Simulation summary

C₁₈H₁₂BrN₃O₃ (P1̄)
functional: LDA
remark: doubtful
m_e*: 7.03 m₀

CTe₂ (Pbcn), -0.8% isotropic strain within the (001) plane
functional: r2SCAN+D3(BJ)
remark: doubtful
m_e*: 0.66 m₀

KCO2H (Cmcm), +2% biaxial strain in the (100) plane
functional: mBJ
m_e*: 2.30 m₀

RhYZn₄ (F4̄3m)
functional: LDA
m_e*: 0.82 m₀